Computed values

Within RPBE + harmonic transition-state theory on rescaled r2SCAN geometries and vibrations, Cl migration by the interstitial mechanism in Nb (Im-3m) (under 1 bar each of HCl and H2, as if the solution stayed dilute and no compound formed) (remark: not checked against measurements) is found to have a log₁₀[Φ/(atoms m⁻¹ s⁻¹)] at 100 °C of -27.6, a log₁₀[Φ/(atoms m⁻¹ s⁻¹)] at 400 °C of -7.7 and a log₁₀[Φ/(atoms m⁻¹ s⁻¹)] at 800 °C of 1.6.

A Co atom (bonded to 5 C and Co, and to Al of the surface) of intact adsorbed dicobalt hexacarbonyl tert-butylacetylene on bare α-Al2O3(0001) (coverage 0.73 per nm²) was studied in HSE06 ΔSCF on r2SCAN+rVV10 geometries (remark: its lab check passed, but had no case like this; its calibration, in a metal, may not carry over; a bond of the surface opens; less sure, as electrons probably drifted into a level that the hole pulls down; less sure for a transition metal in a compound), where its BE(Co 2p3/2) relative to E_vac of the surface prior to adsorption (single-line experimental calibration) equals 787.08 eV.

Within rev-vdW-DF2, the reaction 5 Ti(CH3)2Cp2(g) + 13 Si2H6(g) → Ti5Si3(s) + 10 cyclo[CH(SiH3)CHCHCHCH](g) + 5 C2H4(g) + 3 H2(g) + 13 SiH4(g) (remark: this method missed its lab check, putting depositions too far uphill) is found to have an electronic energy change of the reaction, ΔE of 6.18 eV, a free energy change of the reaction at 200 °C, 1 bar of each gas of -3.12 eV, a free energy change of the reaction at 300 °C, 1 bar of each gas of -4.79 eV and a free energy change of the reaction at 400 °C, 1 bar of each gas of -6.42 eV.

Within rev-vdW-DF2, SiCl3OCH(CH2N(CH3)2)(CH3) adsorbed on Ni/Si-terminated NiSi(010) (axes b < a < c) (remark: this method missed its lab check on binding energies; the surface itself rearranges) is found to have a ΔG_ads (harmonic approximation, 200 °C, 10 Pa) of 0.08 eV, a ΔG_ads (harmonic approximation, 300 °C, 10 Pa) of 0.38 eV and a ΔG_ads (harmonic approximation, 400 °C, 10 Pa) of 0.67 eV.

Within DD-RSH-CAM, Pb on Zn's site in MgZn7Se8 (F-43m) (an ordered alloy, on the 4b site with 4 Se neighbours at a mean 2.47 Å) is found to have a ZPL of the conduction-band-to-defect transition (initial charge state +1) of 1.80 eV, a lattice reorganization energy λ (e⁻ capture, initial q = +1) of 0.32 eV, a ⟨ħω⟩ (e⁻ capture, initial q = +1) of 24 meV, a HR factor S, lower limit (e⁻ capture, charge state +1) of 13.3, a classical NMP barrier (e⁻ capture, initial charge state +1) of 1.76 eV and a peak photon energy emitted if electron capture by the +1 charge state is radiative of 1.49 eV.

A Re_Ti center in tetragonal strontium titanate (I4/mcm) (μ_tot(q = +1) = 2 μB, μ_tot(q = 0) = 3 μB) was studied in hybrid DFT (HSE06) (remark: depends on the cell's size; may include a distortion of the host itself), where its (+/0) CTL above the VBM equals 2.47 eV and its (+/0) CTL below the CBM equals 0.88 eV.

A Si atom (in C5H16NSi2; bonded to N and 3 C) of reacted SiMe3(NHSiMe3) (split into C5H16NSi2 (on Co) and CH3 (on Co)) on bare Co(0001) surface (coverage 0.68 × 10¹⁴ cm⁻²) was studied in PBEsol ΔSCF on r2SCAN+rVV10 geometries (remark: its lab check passed, but had no case like this; other products may be lower), where its EB(Si 2p3/2) (EF = 0, calibrated to one experimental line) equals 100.59 eV.

C occupying an interfacial Si site in the coincidence-matched Si-terminated NiSi2(111)/Ta-terminated WC-type TaN(0001) heterostructure (solute on an Si site 0.3 Å from the interface, one per 0.88 nm², 7:12 cell match, 10.9° rotation, TaN strain -1% and -1%) was studied in DFT (r2SCAN) (remark: not checked against measurements; an idealized interface, with no sites tried inside the TaN; the solute relaxes over 1 Å off that site), where its segregation energy from its most stable form, off the lattice sites beside an empty Si site, in bulk NiSi2 (negative if bound) equals -1.30 eV.

the non-polar Pbcn phase of HfO2 with 3.12% of the cations replaced by Y and 3.12% by P (unstressed, disorder represented by a single Hf30YPO64 quasirandom cell) was studied in r2SCAN+rVV10, where its Q_Bader(Y), mean equals 2.26 e, its Q_Bader(Hf), mean equals 2.73 e, its Q_Bader(P), mean equals 3.83 e and its Q_Bader(O), mean equals -1.38 e.

The C_B-Mg_B complex in boron nitride (BN) (F-43m) (charge -1, spin 1/2, about C1 symmetry, nucleus: B with 4 N at 1.50 to 1.58 Å, 2.36 Å from the atom with the most spin) was studied in hybrid DFT (HSE06) (remark: this charge is never the stable one; in a test radical the isotropic part was over 25% off the all-electron value), where its smallest-magnitude principal value of the ¹¹B hyperfine tensor equals 23.9 MHz, its principal ¹¹B hyperfine coupling constant with the second-largest absolute value equals 25.2 MHz, its largest-magnitude principal value of the ¹¹B hyperfine tensor equals 30.8 MHz and its core-polarization contribution to the ¹¹B isotropic hyperfine coupling constant equals -1.53 MHz.

Within DD-PBE0 on HSE06 geometries, Ti on Hf's site in HfSiO4 (I41/amd) (charge +1, spin 1/2, about C1 symmetry, nucleus: O with 1 Si at 1.61 Å, 1 Hf at 2.21 Å and 1 Ti at 2.23 Å, 2.5 Å from the atom with the most spin) is found to have a ¹⁷O hyperfine coupling (Axx + Ayy + Azz)/3 of -5.73 MHz, an anisotropic ¹⁷O hyperfine coupling constant b (A∥ = a + 2b) of -9.00 MHz, a ¹⁷O CQ of 4.45 MHz and a Voronoi spin population of the atom of 0.050 electrons.

the P21/c monoclinic phase of Hf0.5Zr0.5O2 with La dopants on 12.5% of cation sites and Mo co-dopants on 6.25% (unstressed, disorder represented by a single Hf13Zr13La4Mo2O64 quasirandom cell) was studied in DFT (r2SCAN) (remark: not checked against measurements; the monoclinic phase is strongly distorted), where its ε∞ (mean) equals 4.81.

N on O's site next to Si on La's site in hexagonal La2O3 (P-3m1) (charge +1, spin 1/2, on the O site with 6 La at a mean 2.73 Å, about Cs symmetry, nucleus: La with 6 O at 2.35 to 2.88 Å and 1 N at 2.75 Å, 2.75 Å from the atom with the most spin, mean of 2 alike) was studied in DD-PBE0 on HSE06 geometries (remark: this charge is never the stable one), where its Voronoi spin population of the atom equals -0.003 electrons.

An O atom (bonded to 3 In at 2.06 to 2.12 Å) in amorphous In-Ga oxide (In:Ga = 1:1) (defect-free, quenched sample 5) was studied in LAK on r2SCAN geometries (remark: such values missed their lab check; a learned potential made the glass), where its ¹⁷O NMR quadrupolar coupling parameter C_Q equals 5.18 MHz.

the SiH3Cl* → SiH3* + Cl* step on PtSi(011) with Si termination, axes b < a < c, and 17.7 Pt per nm² preadsorbed (surface cell area 1.58 nm²) was studied in harmonic transition-state theory on rev-vdW-DF2 (remark: this method missed its lab check on clean surfaces' barriers; a bond is so stretched that an adsorbate may be little more than its pieces; the path may rise further; only an estimate, as no saddle converged; further bonds break past the saddle), where its common logarithm of the rate constant of the back reaction in s⁻¹ per site, at 300 °C and unit coverages equals 2.4.

Within DFT (PBEsol), titanium dioxide (TiO2) (P4_2/mnm) (rutile type, shear system (010)[001], other stress components held at zero) (remark: the same calculation in r2SCAN missed its lab check; in r2SCAN an instability sets in before the peak) is found to have a theoretical shear strength at the first true-stress peak of 27.8 GPa.

An O atom (bonded to 1 Ga and 2 Zn at 1.81 to 1.94 Å) in amorphous 1:3:6 indium-gallium-zinc oxide (pristine, quenched model 7) was studied in LAK on r2SCAN geometries (remark: such values missed their lab check; a learned potential made the glass), where its ¹⁷O NMR quadrupolar coupling parameter C_Q equals 4.06 MHz.

Within r2SCAN+rVV10 + harmonic transition-state theory on rescaled rev-vdW-DF2 geometries and vibrations, outward diffusion of B on Si-terminated RhSi (011) (MnP type) (b<a<c, 1.3 B/nm², from the preferred site 2.15–4.3 Å below the surface up to the preferred site no deeper than 2.15 Å) (remark: not checked against measurements) is found to have a decimal logarithm of the rate constant k in reciprocal seconds at 200 °C of 0.4, a decimal logarithm of the rate constant k in reciprocal seconds at 300 °C of 2.6 and a decimal logarithm of the rate constant k in reciprocal seconds at 400 °C of 4.1.

CH3NC(ads) → CH2NC(ads) + H(ads) on C54-TiSi2(131) (Si/Ti termination, a < b < c) was studied in RPBE//rev-vdW-DF2 (remark: not checked against measurements), where its ΔrE for separately adsorbed species equals 0.56 eV.

Within HSE06 on r2SCAN geometries, the recoil ejection of SiCl from the surface of initially clean asymmetric-dimer Si(100)-p(2×2) with HCl added to a coverage of 1.7 × 10¹⁴ cm⁻² (whole SiCl group kicked along the outward surface normal, 3 Si–Si bonds to the surface, group's Si atom 1.94 Å below the topmost atom, 1.18 nm² cell, 0 K) (remark: the same calculation in r2SCAN missed its lab check on differences between elements' cohesive energies) is found to have a neutral SiCl removal energy at frozen geometry of 6.30 eV.

Within DFT (r2SCAN), dissolved Ag in NiSi2 (Fm-3m) (rich limits set by the pure elements or spontaneous vacancies, ignoring other compounds) (remark: this method missed its lab check; this route is in doubt) is found to have an equilibrium activation energy Q for diffusion via Ni vacancies in the Ni-rich limit, measured from its lowest-energy site of 7.58 eV, an equilibrium activation energy Q for diffusion via Si vacancies in the Ni-rich limit, measured from its lowest-energy site of 1.52 eV, an equilibrium activation energy Q for diffusion via Ni vacancies in the Si-rich limit, measured from its lowest-energy site of 6.73 eV and an equilibrium activation energy Q for diffusion via Si vacancies in the Si-rich limit, measured from its lowest-energy site of 1.69 eV.

Within rev-vdW-DF2, BH3* → BH2* + H* on Ir(111) precovered with 21.3 B/nm² (surface cell area 1.03 nm²) (remark: not checked against measurements; the surface itself rearranges; the layer rearranges into a higher form than its reference, and a lower one may exist; the search may have missed a lower arrangement of the layer) is found to have a ΔrE for separately adsorbed species of -0.82 eV.

Within DFT (r2SCAN), ZB ZnO containing aluminum dopants on 8.33% of cation sites and compensating cation vacancies at a site fraction of 4.17% (unstressed, disorder represented by a single Zn42Al4O48 quasirandom cell) is found to have a unit-cell dimension a of 4.532 Å.

Within DD-PBE0 on HSE06 geometries, an Ir_Ge center in rutile germanium dioxide (charge +1, spin 1, about D2h symmetry, nucleus: Ge with 6 O at 1.85 to 1.92 Å, 2.94 Å from the atom with the most spin, mean of 2 alike) is found to have a germanium-73 quadrupole coupling constant (QCC) of 21.0 MHz and a Voronoi spin population of the atom of -0.003 electrons.

the dissociation of adsorbed Co(CH2CHCH2)(CO)3 into adsorbed Co(CH2CHCH2)(CO)2 and CO on Si-terminated CoSi2(111) with 8.1 preadsorbed Cl atoms per nm² (surface cell area 1.49 nm²) was studied in harmonic transition-state theory on optB88-vdW//rev-vdW-DF2 (remark: the same calculation in rev-vdW-DF2 missed its lab check on clean surfaces' barriers; the surface itself rearranges; the layer rearranges into a higher form than its reference, and a lower one may exist; the barrier may be far too high, as the top wasn't joined to the reactant; no saddle, as the path falls straight to the products; may be too fast, as any rise to the separated fragments isn't counted), where its lg(k_fwd/s⁻¹) at 200 °C equals 7.4, its lg(k_fwd/s⁻¹) at 300 °C equals 8.1 and its lg(k_fwd/s⁻¹) at 400 °C equals 8.6.

Within r2SCAN molecular dynamics, the recoil ejection of Si(NH2) from the surface of structurally reorganized variant of NH2- and NH-bearing amorphous Si3N4 (Si(NH2) launched outward along the surface normal with 15.18 eV, all its atoms at one velocity, 3 Si-N surface bonds, Si 2.25 Å below the highest atom, 1.16 nm² cell at 0 K, single run, the outgoing fragment being the kicked atoms with any ligands still hanging on, minus any that broke away) (remark: a learned potential made the glass) is found to have a vertical rise of the escaping fragment at 132.42 fs of 3.51 Å and a vertical rise of the escaping fragment at 186.79 fs of 4.01 Å.

Within HSE06 on r2SCAN geometries, an O atom (neighbours Ga at 1.84 Å (which has 3 O), Ga at 1.85 Å (5 O), In at 2.24 Å (6 O); 3.25 Å from the defect) at an O vacancy holding one H (charge -1; as H on metal; the missing O was bonded to 2 Ga and 2 Zn; nearest metals Ga at 1.6 Å, Zn at 1.7 Å, Zn at 2.0 Å, Ga at 2.5 Å and Zn at 3.4 Å) in melt-quenched amorphous InGaZnO4 (quench rate 3 K/ps) (remark: such values missed their lab check; a learned potential made the glass; it may ionize in a larger cell; metals trap two of the electrons, and in HSE06 such forms are almost never as stable as charge +1) is found to have a ¹⁷O NMR quadrupolar coupling parameter C_Q of 4.57 MHz and an EFG tensor asymmetry of 0.61.

Within r2SCAN+rVV10, a free-standing (001) film of 6 cation layers cut from polar orthorhombic (Pca21) Hf0.5Zr0.5O2 (polar axis c, Hf and Zr in alternate planes, 1×2 cell, with 2 × (OH⁻ added on the positive face and H⁺ added on the negative face), doped with 2 Y for Hf and 1 O vacancy per 53 Å² cell, dopants in the outermost cation layer at the polarization's negative face) (remark: not checked against measurements) is found to have a mean change on doping in the bond vectors of cation layer 1, counted from the polarization's positive face of 0.00 Å, a mean change on doping in the bond vectors of cation layer 2, counted from the polarization's positive face of 0.01 Å, a mean change on doping in the bond vectors of cation layer 3, counted from the polarization's positive face of 0.02 Å, a mean change on doping in the bond vectors of cation layer 4, counted from the polarization's positive face of 0.07 Å, a mean change on doping in the bond vectors of cation layer 5, counted from the polarization's positive face of 0.32 Å and a mean change on doping in the bond vectors of cation layer 6, counted from the polarization's positive face of 0.47 Å.

An O atom (neighbours Ga at 1.89 Å (which has 5 O), Zn at 2.07 Å (3 O), Zn at 2.07 Å (4 O), Zn at 2.12 Å (5 O), Zn at 2.32 Å (4 O); 3.16 Å from the defect) at an O vacancy (charge 0; the missing O was bonded to 1 Ga and 3 Zn; nearest metals Zn at 1.2 Å, Ga at 1.9 Å, Zn at 2.3 Å, Zn at 2.6 Å and Zn at 3.6 Å) in amorphous 2:1:2 indium-gallium-zinc oxide was studied in LAK with a full core hole on r2SCAN geometries (remark: such values missed their lab check; a learned potential made the glass), where its O K-edge absorption onset shift relative to the same atom without the defect equals -0.07 eV and its ΔE_centroid (O K-edge XAS, relative to the same atom without the defect) equals -0.11 eV.

Within optB86b-vdW on r2SCAN geometries, vanadium at the Nb position in niobium disilicide (NbSi2) (P6_222) (remark: not checked against measurements) is found to have a solution energy of V relative to bulk V and bulk Nb of 0.48 eV.

a bilayer of GaSe-type GaInSe2 (Se-In-Ga-Se from the bottom) on GaSe-type GaInSe2 (Se-Ga-In-Se from the bottom) with its upper layer shifted 7/12 of the cell's long diagonal from AbbA AccA stacking (sites lettered from the bottom, anions in capitals, AbbA BaaB is at 1/3) was studied in r2SCAN+rVV10 (remark: not checked against measurements), where its energy referenced to the AbbA BaaB stacking configuration equals 11.69 meV per unit cell and its van der Waals gap (distance between facing atomic planes) equals 3.260 Å.

Ga on Hf's site next to W on Hf's site in HfZrO4 (Pc) (polar orthorhombic phase, Hf and Zr in alternate (001) planes, charge 0, spin 1/2, about C1 symmetry, nucleus: W with 7 O at 1.89 to 2.28 Å, part of the defect and with the most spin) was studied in PBEsol on HSE06 geometries (remark: transition-metal guests' couplings missed their lab check; the orbital term is left out, and may be large; the isotropic part lacks core polarization), where its b(¹⁸³W) (hyperfine tensor with A∥ = a + 2b) equals -33.7 MHz.